compound & symmetry & case & theory & result \\
\hline
Ca$_3$Mg$_2$Al & P4/mmm, tetragonal & (110) face, 5.4 Å film & DFT-PBEsol & surface energy per unit area 0.7 J/m2 \\
CoAuIn$_3$ & P3m1, trigonal & neutral Au self-interstitial (Au$_\text{i}$), 30-atom cell, from the pure elements & DFT-r2SCAN & E$_f$ 1.3 eV \\